First-principles data

Task: estimate the LDA result for V3S5Se (P3m1) (remark: doubtful: it includes the strain energy of another functional's geometry).
Answer: ΔEf -1.0 eV/atom

Q: What does HSE06 give for InBPSb (P2_1/m) (remark: without LO-TO splitting)?
A: The highest-frequency Γ mode without LO–TO splitting is 823 cm⁻¹.

Task: estimate the DD-r2SCANH result for Li2ScGaS4 (I-4).
Answer: calculated band gap 4.7 eV

Task: estimate the PBEsol result for Hg4BeS4Se (R3m).
Answer: elastic stiffness c44 16.98 GPa, Hill-averaged Poisson ratio 0.368, longitudinal sound speed in the polycrystalline material 3.446 km/s, isotropic aggregate VS 1.574 km/s and Debye characteristic temperature from elastic data 184.2 K

Q: What does PET-OMat-S (machine-learned potential) give for RbMgBi (P4/nmm) (remark: without LO-TO splitting)?
A: The highest-frequency Γ mode without LO–TO splitting is 228 cm⁻¹.

Task: estimate the LC-ωPBE+SOC result for HfTiN2S (I4mm) (+0.5% biaxial strain in the (001) plane) (remark: without LO-TO splitting).
Answer: highest-frequency Γ mode without LO–TO splitting 703 cm⁻¹

Q: What does r2SCAN give for HfNbO4 (I-4m2) (at 12 GPa)?
A: The ρ × λ parallel to the c axis is 43.64 10⁻¹⁶ Ω m².

Q: What does r2SCAN give for MnRh2Al3 (P4/mmm) (-1.5% biaxial strain in the (001) plane)?
A: The electronic density of states near the Fermi level (within about 0.2 eV) is 0.266 states/eV per atom, the spin polarization around the Fermi energy is -10.55 %, the max. atomic spin moment ms is 2.915 μB, the E_strained − E_unstrained is 4.887 meV/atom and the half-trace of the in-plane stress tensor (compression negative) is -3.889 GPa.

Q: What does MS0 give for Zn3Al (Pm-3m)?
A: The calculated band gap is 0.0 eV.

Q: What does HSE06 give for Ga4GeP2Se (I-42m)?
A: The calculated band gap is 1.7 eV.

Task: estimate the PET-MAD-S 1.6 (machine-learned potential) result for delafossite CuAlO2 (R-3m).
Answer: mean κ_lat (T = 300 K) 60.06 W/m-K, κ_lat ⊥ c at 300 K 51.07 W/m-K, c-axis phonon thermal conductivity κph at T = 300 K 78.04 W/m-K and average κL at 300 K (isotopically pure) 61.03 W/m-K
In the lab, it shows a thermal conductivity of 3.5 W/(m K) (delafossite, 298 K, bulk material) and a thermal conductivity of 3.5 W/(m K) (delafossite, 298 K).

Task: estimate the r2SCAN+D3(BJ) result for KSr2O6I (R-3) (-0.75% biaxial strain in the (11-20) plane).
Answer: average ε∞ 3.089 and static refractive index n(0) averaged over directions 1.758